Computed values

Within PBE, Cd4Zn2Se3Te3 in Cm (-1.2% uniaxial strain along [010]) is found to have a direction-averaged hole mass m$_{h}$ (harmonic mean) of 0.148 m_e, an energy relative to the unstrained structure of 0.721 meV/atom and an axial stress under uniaxial loading (tensile positive) of -0.545 GPa.